First-principles data

GaPdZr (space group No. 187) by r²SCAN → electronic density of states at the Fermi level N(EF) 0.63 per eV per atom
Al2Ga9Mg (space group No. 123) by r²SCAN → electronic density of states at the Fermi level N(EF) 0.37 per eV per atom
Ga2Ir4NiZn (space group No. 123) by r²SCAN → electronic density of states at the Fermi level N(EF) 0.38 per eV per atom
Zr5AuSb3 (space group P63/mcm) by r²SCAN → electronic density of states at the Fermi level N(EF) 0.40 per eV per atom